Calculated properties

When a neutral tantalum vacancy (V$_{Ta}$) (site 1 of 2) in NaSr$_{2}$Ta$_{3}$O$_{9}$ in #164 (30-atom cell, from the pure elements) is calculated with BLYP (remark: doubtful: it includes the strain energy of another functional's geometry), the formation energy is 5.3 eV.
When a neutral indium vacancy (V$_{In}$) in Hf$_{3}$Ti$_{2}$In$_{3}$ in #193 (32-atom cell, from the pure elements) is calculated with MACE-MPA-0 (machine-learned potential), the formation energy is 2.4 eV.
We ran HSE06 on a neutral gallium vacancy (V$_{Ga}$) in Pt$_{2}$CuGa in #123 (32-atom cell, from the pure elements) (remark: doubtful: it includes the strain energy of another functional's geometry) and found that its formation energy is 2.9 eV.
When a neutral Bi vacancy in Ti3Bi in Pm-3n (32-atom cell, Ti-rich) is calculated with LDA (remark: doubtful: it includes the strain energy of another functional's geometry), the formation energy is 3.8 eV.
We ran PET-MAD-S 1.6 (machine-learned potential) on a neutral indium vacancy (V$_{In}$) in AuAg$_{5}$In$_{2}$ in #55 (32-atom cell, from the pure elements) and found that its formation energy is 1.0 eV.
We ran PET-OMat-S (machine-learned potential) on a neutral mercury vacancy (V$_{Hg}$) (next to 4 Te) in HgZn$_{2}$SeTe$_{2}$ in #156 (36-atom cell, from the pure elements) and found that its formation energy is 0.8 eV.
We ran HSE06 on neutral antisite molybdenum on the tungsten sublattice (Mo$_{W}$) in W$_{2}$MoReS$_{8}$ in #44 (24-atom cell, from the pure elements) (remark: doubtful: it includes the strain energy of another functional's geometry) and found that its formation energy is -0.2 eV.
We ran optB88-vdW on neutral antisite molybdenum on the gallium sublattice (Mo$_{Ga}$) in Mo$_{6}$PtGa in #200 (32-atom cell, from the pure elements) (remark: doubtful: it includes the strain energy of another functional's geometry) and found that its formation energy is 1.2 eV.
We ran MACE-MPA-0 (machine-learned potential) on a neutral iodine self-interstitial (I$_{i}$) in Cs$_{3}$MnI$_{5}$ in #140 (36-atom cell, from the pure elements) and found that its formation energy is 0.0 eV.
We ran LDA on a neutral cobalt vacancy (V$_{Co}$) in NbCo$_{2}$Al$_{3}$ in #123 (24-atom cell, from the pure elements) (remark: doubtful: it includes the strain energy of another functional's geometry) and found that its formation energy is 1.5 eV.
When a neutral Zn vacancy (next to 2 Ni and 8 Zn) in HfNiZn11 in P-1 (26-atom cell, from the pure elements) is calculated with r²SCAN, the formation energy is 1.1 eV.
We ran HSE06 on a neutral zinc vacancy (V$_{Zn}$) (site 3 of 3) in KNaZn$_{3}$O$_{4}$ in #8 (27-atom cell, from the pure elements) (remark: doubtful: it includes the strain energy of another functional's geometry) and found that its formation energy is 5.9 eV.
We ran r2SCAN+D3(BJ) on a neutral hydrogen interstitial (H$_{i}$) in Ba$_{2}$TlNbO$_{6}$ in #148 (30-atom cell, from the pure elements) and found that its formation energy is 1.0 eV.
When a neutral strontium vacancy (V$_{Sr}$) (6-fold site) in Sr$_{4}$SnO$_{6}$ in #167 (44-atom cell, from the pure elements) is calculated with MACE-MPA-0 (machine-learned potential), the formation energy is 5.2 eV.
When a neutral Ta vacancy in Ta4Al5 in I4/mmm (27-atom cell, Ta-rich) is calculated with PET-OMat-S (machine-learned potential), the formation energy is 1.9 eV.
We ran r²SCAN on a neutral lanthanum vacancy (V$_{La}$) in Ba$_{3}$MgLa$_{3}$Se$_{8}$ in #166 (30-atom cell, from the pure elements) and found that its formation energy is 5.2 eV.
When a neutral lanthanum vacancy (V$_{La}$) in La$_{2}$ZnGe in #225 (32-atom cell, from the pure elements) is calculated with vdW-DF2 (remark: doubtful: it includes the strain energy of another functional's geometry), the formation energy is 0.6 eV.
When neutral antisite lead on the selenium sublattice (Pb$_{Se}$) (site 1 of 3) in Pb$_{5}$SSe$_{3}$Te in #8 (30-atom cell, from the pure elements) is calculated with SCAN+rVV10 (remark: doubtful: it includes the strain energy of another functional's geometry), the formation energy is 2.3 eV.
When a neutral Zn vacancy in ZnGa2O4 in Imma (28-atom cell, from the pure elements) is calculated with r²SCAN, the formation energy is 6.0 eV.
We ran r2SCAN+SOC on a neutral hydrogen interstitial (H$_{i}$) in Mg$_{4}$Pd$_{3}$ in #148 (28-atom cell, Pd-rich) (remark: doubtful: it includes the strain energy of another functional's geometry) and found that its formation energy is 0.0 eV.
When neutral antisite indium on the yttrium sublattice (In$_{Y}$) in CaYPt$_{4}$In$_{2}$ in #187 (32-atom cell, from the pure elements) is calculated with HSE06 (remark: doubtful: it includes the strain energy of another functional's geometry), the formation energy is 2.4 eV.
We ran r²SCAN on neutral antisite antimony on the arsenic sublattice (Sb$_{As}$) (next to 1 Ga and 3 In) in In$_{6}$GaAs$_{2}$Sb$_{5}$ in #8 (42-atom cell, from the pure elements) and found that its formation energy is 0.3 eV.
When neutral antisite cobalt on the platinum sublattice (Co$_{Pt}$) in TiCo$_{2}$Pt in #123 (32-atom cell, from the pure elements) is calculated with SOGGA (remark: doubtful: it includes the strain energy of another functional's geometry), the formation energy is 1.4 eV.
When neutral antisite vanadium on the actinium sublattice in AcZn$_{2}$VN$_{4}$ in #121 (32-atom cell, from the pure elements) is calculated with PBEsol, the formation energy is 3.4 eV.
When a neutral vanadium vacancy (Vac$_{V}$) in Hf$_{3}$VCN$_{3}$ in #38 (32-atom cell, from the pure elements) is calculated with r2SCAN+rVV10 (remark: doubtful: it includes the strain energy of another functional's geometry), the formation energy is 2.8 eV.
When a neutral Zn vacancy (site 1 of 4) in CdZn4SeTe4 in Cm (30-atom cell, from the pure elements) is calculated with LDA (remark: doubtful: it includes the strain energy of another functional's geometry), the formation energy is 2.5 eV.
We ran HSE06 on a neutral manganese vacancy (V$_{Mn}$) in MnCr$_{2}$Se$_{4}$ in #2 (28-atom cell, from the pure elements) (remark: doubtful: it includes the strain energy of another functional's geometry) and found that its formation energy is 2.4 eV.
When a neutral Te vacancy (next to 3 Cd and 1 Mg) in MgCd2HgTe4 in Pm (32-atom cell, from the pure elements) is calculated with PBEsol+D3(BJ) (remark: doubtful: it includes the strain energy of another functional's geometry), the formation energy is 3.2 eV.
When a neutral C vacancy in AgNCO in R-3 (24-atom cell, from the pure elements) is calculated with r²SCAN, the formation energy is 0.5 eV.
When a neutral aluminum vacancy (V$_{Al}$) in Au$_{4}$Ag$_{3}$Al in #123 (32-atom cell, from the pure elements) is calculated with r2SCAN+D4, the formation energy is 0.5 eV.
We ran r2SCAN+rVV10 on a neutral fluorine interstitial (F$_{i}$) in manganese(IV) oxide in #227 (24-atom cell, O-rich) (remark: not the ground state) and found that its formation energy is 1.9 eV.
When a neutral cesium vacancy (V$_{Cs}$) in vacancy-ordered double perovskite cesium hexabromotellurate(IV) (36-atom cell, from the pure elements) is calculated with LDA (remark: doubtful: it includes the strain energy of another functional's geometry), the formation energy is 5.5 eV.